1. 4H-SiC (P63mc), As on C's site, 4H polytype, hexagonal (h) C site, charge +1, no free-carrier scattering, 1e20 defects/cm³, averaged over directions: PBEsol (partly with r²SCAN force constants) + T-matrix and Boltzmann transport (remark: the same calculation in r2SCAN missed its lab check on dopants that give free carriers) lattice thermal conductivity at 300 K (with only the defect's mass change) 189 W/(m K)